{"formula": "Mg₂SnS₃", "sg": "Immm, #71", "xc": "r²SCAN", "softest optical mode frequency at q = 0 (negative if unstable) [cm⁻¹]": 67.37}